Simulation summary

overlayer of CH on the Si-terminated hexagonal MoSi2(10-11) surface, supercell area of 1.07 nm²
functional: optB88-vdW//rev-vdW-DF2
remark: not checked against measurements; at best metastable in rev-vdW-DF2; lies above a mixture of thinner and denser layers in rev-vdW-DF2
E_f per adsorbate at 11.2 nm⁻² (average, referenced to CH4(g) and H2(g)): 1.43 eV

N(CH3)2 adlayer on Si-terminated NiSi2(111), supercell area of 1.15 nm²
functional: r2SCAN+rVV10//rev-vdW-DF2
remark: not checked against measurements; the surface itself rearranges; a forced packing, past saturation
average formation energy ΔE_form per adsorbed species at 6.9 adsorbates/nm², with gaseous CH4, NH3 and H2 as references: 2.42 eV

layer of Si adatoms on the (111) surface of Ni, supercell area of 0.85 nm²
functional: optB88-vdW//rev-vdW-DF2
remark: not checked against measurements; at best metastable in rev-vdW-DF2
E_f per adsorbate at 15.3 nm⁻² (average, referenced to SiH4(g) and H2(g)): -0.66 eV
E_f per adsorbate at 16.5 nm⁻² (average, referenced to SiH4(g) and H2(g)): -0.53 eV

adlayer of CuCp on Al-terminated θ-CuAl2(001), supercell area of 1.83 nm²
functional: RPBE//rev-vdW-DF2
remark: not checked against measurements; lies above a mixture of thinner and denser layers in rev-vdW-DF2
E_form per adsorbate (mean, 1.1 nm⁻², reference states Cu(s), CH4(g), H2(g)): 6.53 eV
E_form per adsorbate (mean, 2.2 nm⁻², reference states Cu(s), CH4(g), H2(g)): 6.69 eV

an adlayer of atomic O on Mo/N-terminated β-Mo2N(001), 1.08 nm² cell
functional: r2SCAN+rVV10//rev-vdW-DF2
remark: not checked against measurements
ΔE_f per adsorbate at 0.9 nm^-2 vs. O2(g), mean: -3.39 eV
ΔE_f per adsorbate at 3.7 nm^-2 vs. O2(g), mean: -3.29 eV
ΔE_f per adsorbate at 5.6 nm^-2 vs. O2(g), mean: -3.31 eV
ΔE_f per adsorbate at 7.4 nm^-2 vs. O2(g), mean: -3.20 eV
ΔE_f per adsorbate at 9.3 nm^-2 vs. O2(g), mean: -3.17 eV
ΔE_f per adsorbate at 11.1 nm^-2 vs. O2(g), mean: -3.08 eV

layer of Br adatoms on the (111) surface of Rh, supercell area of 1.01 nm²
functional: optB88-vdW//rev-vdW-DF2
ΔE_f per adsorbate at 8.9 nm^-2 vs. Br2(g), mean: -1.60 eV
ΔE_f per adsorbate at 10.9 nm^-2 vs. Br2(g), mean: -1.19 eV
ΔE_f per adsorbate at 11.9 nm^-2 vs. Br2(g), mean: -1.05 eV

CH3C adlayer on Al-terminated Al3Ta(110), supercell area of 1.4 nm²
functional: rev-vdW-DF2
remark: not checked against measurements; the surface itself rearranges
E_f per adsorbate at 7.2 nm⁻² (average, referenced to CH4(g) and H2(g)): 2.33 eV
E_f per adsorbate at 12.9 nm⁻² (average, referenced to CH4(g) and H2(g)): 3.25 eV

adsorbed CH on the Co/Si-terminated (100) surface of CoSi, supercell area of 1.17 nm²
functional: RPBE//rev-vdW-DF2
remark: not checked against measurements; lies above a mixture of thinner and denser layers in rev-vdW-DF2
E_f per adsorbate at 8.5 nm⁻² (average, referenced to CH4(g) and H2(g)): 2.27 eV

adlayer of acac on Ni-terminated δ-Ni2Si(100) (axes b < a < c), 1.57 nm² cell, acac: acetylacetonate
functional: optB88-vdW//rev-vdW-DF2
remark: not checked against measurements
average formation energy ΔE_form per adsorbed species at 0.6 adsorbates/nm², with gaseous CH4, H2O and H2 as references: 3.91 eV
average formation energy ΔE_form per adsorbed species at 1.3 adsorbates/nm², with gaseous CH4, H2O and H2 as references: 3.87 eV
average formation energy ΔE_form per adsorbed species at 1.9 adsorbates/nm², with gaseous CH4, H2O and H2 as references: 3.84 eV
average formation energy ΔE_form per adsorbed species at 3.2 adsorbates/nm², with gaseous CH4, H2O and H2 as references: 4.05 eV
average formation energy ΔE_form per adsorbed species at 3.8 adsorbates/nm², with gaseous CH4, H2O and H2 as references: 4.17 eV
average formation energy ΔE_form per adsorbed species at 4.5 adsorbates/nm², with gaseous CH4, H2O and H2 as references: 4.50 eV

layer of adsorbed OH on Si-terminated TiSi(210) (lattice parameters b < c < a), supercell area of 0.97 nm²
functional: r2SCAN+rVV10//rev-vdW-DF2
remark: not checked against measurements; at best metastable in rev-vdW-DF2; lies above a mixture of thinner and denser layers in rev-vdW-DF2
E_f per adsorbate at 12.3 nm⁻² (average, referenced to H2O(g) and H2(g)): -0.90 eV

CH3O(ads) layer on TiSi2(131) (C54 phase, Si/Ti-term., a < b < c), supercell area of 1.11 nm²
functional: optB88-vdW//rev-vdW-DF2
remark: not checked against measurements; the surface itself rearranges
average formation energy ΔE_form per adsorbed species at 8.1 adsorbates/nm², with gaseous CH4, H2O and H2 as references: -0.20 eV

an adlayer of NH2 on Al-terminated Al3Ti(110), 1.4 nm² cell
functional: optB88-vdW//rev-vdW-DF2
remark: not checked against measurements; the surface itself rearranges
E_f per adsorbate at 8.6 nm⁻² (average, referenced to NH3(g) and H2(g)): -0.87 eV
E_f per adsorbate at 10.0 nm⁻² (average, referenced to NH3(g) and H2(g)): -0.85 eV
E_f per adsorbate at 11.4 nm⁻² (average, referenced to NH3(g) and H2(g)): -0.83 eV

CH* on Mo(111), supercell area of 1.2 nm²
functional: rev-vdW-DF2
remark: at best metastable in rev-vdW-DF2; lies above a mixture of thinner and denser layers in rev-vdW-DF2
E_f per adsorbate at 6.7 nm⁻² (average, referenced to CH4(g) and H2(g)): 0.54 eV

layer of F adatoms on the (0001) surface of Co, supercell area of 0.85 nm²
functional: RPBE//rev-vdW-DF2
remark: not checked against measurements
ΔE_f per adsorbate at 1.2 nm^-2 vs. F2(g), mean: -2.81 eV
ΔE_f per adsorbate at 4.7 nm^-2 vs. F2(g), mean: -2.84 eV
ΔE_f per adsorbate at 7.1 nm^-2 vs. F2(g), mean: -2.82 eV
ΔE_f per adsorbate at 9.4 nm^-2 vs. F2(g), mean: -2.76 eV
ΔE_f per adsorbate at 11.8 nm^-2 vs. F2(g), mean: -2.67 eV
ΔE_f per adsorbate at 14.1 nm^-2 vs. F2(g), mean: -2.56 eV

Cp/HfN(100) (Hf/N-terminated), supercell area of 1.03 nm²
functional: r2SCAN+rVV10//rev-vdW-DF2
remark: not checked against measurements; the program warned about an electronic state
E_f per adsorbate at 2.9 nm⁻² (average, referenced to CH4(g) and H2(g)): 4.70 eV
E_f per adsorbate at 3.9 nm⁻² (average, referenced to CH4(g) and H2(g)): 4.88 eV

an adlayer of atomic C on Al/Ru-terminated RuAl(110), 1.01 nm² cell
functional: r2SCAN+rVV10//rev-vdW-DF2
remark: not checked against measurements; lies above a mixture of thinner and denser layers in rev-vdW-DF2; the slab's lower magnetic state isn't used
E_f per adsorbate at 9.9 nm⁻² (average, referenced to CH4(g) and H2(g)): 2.38 eV